rock-salt RbBr, neutral rubidium interstitial, supercell size: 32 atoms, chemical potential limit: Br-rich by PET-OMat-S (machine-learned potential) -> defect formation enthalpy ΔHf 4.93 eV
2H-SiC in P63mc, neutral C vacancy, 36-atom cell, Si-rich by PET-OMat-S (machine-learned potential) -> defect formation enthalpy ΔHf 3.26 eV
HfZr4Se10 in R-3m, neutral selenium-site vacancy (site 5 of 5), supercell size: 45 atoms, reference: pure elements by r²SCAN (remark: doubtful: it includes the strain energy of another functional's geometry) -> defect formation enthalpy ΔHf -0.02 eV
TaNb3P4 in P1, neutral P vacancy (site 1 of 4), 24-atom cell, from the pure elements by GGA-PBE (remark: doubtful: it includes the strain energy of another functional's geometry) -> defect formation enthalpy ΔHf 4.09 eV
MgScB4 in Pmmm, neutral magnesium-site vacancy, supercell size: 24 atoms, reference: pure elements by GGA-PBEsol -> defect formation enthalpy ΔHf 2.96 eV
Sr5Si3 in I4/mcm, neutral silicon-site vacancy (9-fold site), supercell size: 32 atoms, chemical potential limit: Si-rich by PET-MAD-S 1.6 (machine-learned potential) -> defect formation enthalpy ΔHf 1.80 eV
Hg3STe2 in P3m1, neutral Hg vacancy (next to 4 Te), 24-atom cell, from the pure elements by LDA (remark: doubtful: it includes the strain energy of another functional's geometry) -> defect formation enthalpy ΔHf 1.88 eV
ε-InSe, neutral interstitial oxygen atom, supercell size: 32 atoms, chemical potential limit: In-rich by PBE+D3(BJ) -> defect formation enthalpy ΔHf -1.65 eV
TaNbO5 in Pm, neutral niobium antisite on the tantalum site, supercell size: 28 atoms, reference: pure elements by GGA-PBE (remark: doubtful: it includes the strain energy of another functional's geometry) -> defect formation enthalpy ΔHf 0.65 eV
Pb4C3Ge in P-4m2, neutral C-on-Pb antisite (next to 2 C), 32-atom cell, from the pure elements by PET-OMAD-S (machine-learned potential) -> defect formation enthalpy ΔHf -1.01 eV
ZnIn2S4, neutral indium antisite on the zinc site in a sheet, supercell size: 28 atoms, reference: pure elements by LDA -> defect formation enthalpy ΔHf -0.37 eV
In3AlO6 in R3, neutral interstitial hydrogen atom, supercell size: 40 atoms, reference: pure elements by GGA-PBEsol -> defect formation enthalpy ΔHf 0.97 eV
Mg3Zn5O8 in Amm2, neutral zinc-site vacancy (site 1 of 3), supercell size: 32 atoms, reference: pure elements by MACE-MPA-0 (machine-learned potential) -> defect formation enthalpy ΔHf 4.50 eV
hexagonal La2O3, neutral lanthanum-site vacancy, supercell size: 30 atoms, chemical potential limit: O-rich by GGA-PBEsol -> defect formation enthalpy ΔHf 3.97 eV
TaTiSi2 in R-3m, neutral Ta vacancy, 28-atom cell, from the pure elements by SevenNet-0 (machine-learned potential) -> defect formation enthalpy ΔHf 0.10 eV
akimotoite (MgSiO3) in R-3, neutral Si-on-Mg antisite, 40-atom cell, from the pure elements by PBE+D3 (remark: doubtful: it includes the strain energy of another functional's geometry) -> defect formation enthalpy ΔHf 6.27 eV
rock-salt ZrC, neutral zirconium interstitial, supercell size: 54 atoms, chemical potential limit: Zr-rich by AM05 (remark: doubtful: it includes the strain energy of another functional's geometry) -> defect formation enthalpy ΔHf 8.75 eV
MgCdZn2S4 in P3m1, neutral cadmium-site vacancy, (0001) biaxial strain ε = +1.5%, 32-atom cell, relative to the pure elements by r²SCAN (remark: doubtful: it includes the strain energy of another functional's geometry) -> defect formation enthalpy ΔHf 4.24 eV
Mo3ReS8 in Pmm2, neutral molybdenum interstitial, supercell size: 24 atoms, reference: pure elements by MACE-MPA-0 (machine-learned potential) (remark: doubtful: it includes the strain energy of another functional's geometry) -> defect formation enthalpy ΔHf 1.25 eV
InGa2AlO6 in R3, neutral gallium-site vacancy (site 2 of 2), supercell size: 40 atoms, reference: pure elements by GGA-PBEsol -> defect formation enthalpy ΔHf 9.48 eV
NbP in I41md, neutral phosphorus antisite on the niobium site, supercell size: 36 atoms, chemical potential limit: Nb-rich by rSCAN (remark: doubtful: it includes the strain energy of another functional's geometry) -> defect formation enthalpy ΔHf 6.70 eV
MoRh in R-3m, neutral rhodium-site vacancy, biaxial ε∥ = -1% in (0001) ({111} in cubic indices), 32 atoms/cell, Mo-rich chemical potentials by GGA-PBEsol -> defect formation enthalpy ΔHf 3.02 eV
TiTaSi4 in F222, neutral titanium antisite on the tantalum site, supercell size: 36 atoms, reference: pure elements by GGA-PBEsol -> defect formation enthalpy ΔHf -0.37 eV
ZnInAlO4 in Imma, neutral zinc antisite on the aluminum site, supercell size: 28 atoms, reference: pure elements by PET-OMat-S (machine-learned potential) -> defect formation enthalpy ΔHf 5.24 eV